Computed values

* monoclinic La3Pt3InGaSn [Pm, #6]: LDA (VWN) density of states within about 0.4 eV of the Fermi level 0.580 states/eV per atom
* monoclinic MgAu3Cu [C2/c, #15]: OFR2 density of states within about 0.4 eV of the Fermi level 0.296 states/eV per atom
* orthorhombic Ta3Nb4N7 [Amm2, #38], O(N) (site 1 of 7), dopant: O, 14.3%: MVS density of states within about 0.4 eV of the Fermi level 0.195 states/eV per atom
* cubic RhPtCuAl [F-43m, #216], Ga(Pt), 1 out of 8: hybrid DFT (HSE06) density of states within about 0.4 eV of the Fermi level 0.183 states/eV per atom
* orthorhombic Pt8In2P [Cmmm, #65], Ga(In), 1 out of 6: vdW-DF2 density of states within about 0.4 eV of the Fermi level 0.467 states/eV per atom
* SrAg2RhF8 [P2/m]: r²SCAN+D3(BJ) density of states within about 0.4 eV of the Fermi level 0.408 states/eV per atom, spin polarisation near the Fermi level -50.31 %, largest spin moment on one atom 0.280 μB
* TaNb2CN2 [P3m1]: optB88-vdW density of states within about 0.4 eV of the Fermi level 0.319 states/eV per atom
* CuNiP [F-43m], Co substituting for Ni, 1 in 8: hybrid DFT (HSE06) density of states within about 0.4 eV of the Fermi level 0.445 states/eV per atom
* tetragonal Sr2Zn3InAl4 [P-4m2, #115], neutral v(Al) (site 1 of 3), cell size N_atoms = 30: hybrid DFT (HSE06) density of states within about 0.4 eV of the Fermi level 0.320 states/eV per atom
* Ta3W4Cr [P4/mmm]: DFT (PBEsol) density of states within about 0.4 eV of the Fermi level 0.554 states/eV per atom
* trigonal V2W3C2N3 [P3m1, #156], Sb(W) (site 3 of 3), 1 out of 12: GAM density of states within about 0.4 eV of the Fermi level 0.297 states/eV per atom
* gamma-TiAl [P4/mmm], Mg substituting for Al, 25% Mg: WC density of states within about 0.4 eV of the Fermi level 0.971 states/eV per atom
* parkerite-type Rh3Bi2Se2: DFT-LDA density of states within about 0.4 eV of the Fermi level 0.507 states/eV per atom
* SnGe3C2 [P3m1]: v2-sregTM density of states within about 0.4 eV of the Fermi level 0.153 states/eV per atom
* orthorhombic PdS2 [Pbca]: rev-vdW-DF2 density of states within about 0.4 eV of the Fermi level 0.232 states/eV per atom
* AuAg2In [P4/mmm], Pb substituting for In, 1 in 8: DFT-LDA density of states within about 0.4 eV of the Fermi level 0.315 states/eV per atom
* tetragonal FeRh4ZnSnPb [I-4m2, #119]: hybrid DFT (HSE06) density of states within about 0.4 eV of the Fermi level 0.292 states/eV per atom, spin polarisation near the Fermi level -30.57 %, largest spin moment on one atom 3.651 μB
* orthorhombic Co2NiCu5 [Pmm2, #25], neutral Cu(Ni), cell size N_atoms = 32: DFT (PBEsol) density of states within about 0.4 eV of the Fermi level 0.730 states/eV per atom, spin polarisation near the Fermi level -42.33 %, net spin moment of the cell 12.82 μB, largest spin moment on one atom 1.607 μB
* La2Rh3Ge [P63/mmc]: HISS density of states within about 0.4 eV of the Fermi level 0.516 states/eV per atom
* Zr3Ti3GaSb2 [P-62m], Hf substituting for Ti, 16.7% Hf: r²SCAN+SOC density of states within about 0.4 eV of the Fermi level 0.515 states/eV per atom
* ThOs2 [Fd-3m]: hybrid DFT (HSE06) density of states within about 0.4 eV of the Fermi level 0.682 states/eV per atom
* monoclinic FeIr2Ga4 [C2/m, #12]: hybrid DFT (HSE06) density of states within about 0.4 eV of the Fermi level 0.253 states/eV per atom, spin polarisation near the Fermi level -23.84 %, largest spin moment on one atom 3.116 μB
* C15 TaCr2, Li(Cr), dopant: Li, 25%: optPBE-vdW density of states within about 0.4 eV of the Fermi level 0.957 states/eV per atom
* RuAl6 [Cmcm], Pb substituting for Al (site 3 of 3), 1 in 24: OFR2 density of states within about 0.4 eV of the Fermi level 0.298 states/eV per atom